Calculated properties

One Ne atom in phosphosilicate glass with one P to eight Si (modelled as Si32P4O74) (at one cell's bottleneck, in a ring of 10 Si, 1 P and 11 O atoms, centred 2.21 Å from the nearest atom of the undisturbed glass, closest contact Ne to O 2.41 Å) was studied in r²SCAN+rVV10 (remark: the glass is a bond-switching model), where its jump distance equals 6.5 Å, its Δr_max of the glass atoms (initial to final state of the jump) equals 0.0 Å, its Em of that single hop from its higher-energy site (coarser settings) equals 0.43 eV and its diffusion barrier of that individual hop from its more stable site, with coarser settings equals 0.43 eV.
Within HSE06, a nearest-neighbor B_C–V_C pair in 4H-silicon carbide (4H polytype, charge 0, spin 1/2, on the quasi-cubic site of C and the quasi-cubic site of C, about C1 symmetry, nucleus: C with 4 Si at 1.85 to 1.89 Å, 1.85 Å from the atom with the most spin) is found to have an isotropic HFCC for ¹³C of 25.8 MHz, an anisotropic ¹³C HFC A_aniso (A∥ = A_iso + 2A_aniso) of 3.60 MHz, a spin density integrated over the atom's Voronoi cell of 0.039 electrons, a spin-up minus spin-down s occupation in the atom's PAW sphere of 0.004 electrons and a p-projected spin magnetization within the atom's PAW sphere of 0.018 electrons.
Within r2SCAN, an N vacancy near the interface of Si3N4 on the polar faces of Al0.25Ga0.75N (3.3 Å into the Al0.25Ga0.75N from interface 2, the N face, (000-1), of Al0.25Ga0.75N against Si3N4, at a site bonded to 1 Al + 3 Ga) (remark: one site in one model; shallow levels aren't counted) is found to have a stable charge state at the VBM of Al0.25Ga0.75N of 3 e and a most stable defect charge when the Fermi energy is at the bottom of the Al0.25Ga0.75N conduction band of -1 e.
a short-circuited Ru(0001)/ZrO2(001)/Ru(0001) capacitor with a monoclinic (P21/c) film (8 cation planes thick, clamped to the polar phase's lattice, twofold axis a along the polar phase's long axis, hcp Ru strained to fit the film, abrupt single-domain model) was studied in RPBE on r²SCAN+rVV10 geometries (remark: not checked against measurements; the electrode is strained by up to 5.5%), where its E − E_polar for the same capacitor stack equals -86 meV per formula unit and its part of the energy relative to the polar capacitor that comes from the two interfaces and the field equals -0.15 J/m².
rhodium (space group Fm-3m) (under hydrostatic tension) was studied in PBEsol (remark: not checked against measurements; in r2SCAN an instability sets in before the peak), where its theoretical strength in hydrostatic tension at the first true-stress peak equals 41.2 GPa and its mean linear strain ε_eng at σ_peak equals 14 %.
Within transition-state theory on r²SCAN+rVV10, bis(cyclopentadienyl)dimethylhafnium adsorbed on a full inhibitor layer of trimethoxy(propyl)silane (bound by Si(nPr)(OMe)3 + H* → SiC5H13O2* + CH4O; 2.8 per nm²) on a-SiO2 with a surface OH coverage of 4.1 per nm² (1.45 nm² supercell, gas pressure 10 Pa) (remark: not checked against measurements; one patch of a glass that a learned potential made; the slab has a lower form; with estimated vibrations) is found to have a lg θeq for molecular adsorption at 250 °C, with no reactions considered of -9.1.
gaseous Co(NH2)⁺ (quartet, cation of: amidocobalt) was studied in ωB97X-D3(BJ), where its ZPE correction equals 0.660 eV.
Within r2SCAN, B_O in sinoite (disilicon dinitride oxide) (remark: the spin is unsure) is found to have a m_loc(B), q = -1, PAW-sphere projection of 0.63 μB and a m_loc(B), q = -2, PAW-sphere projection of 0.31 μB.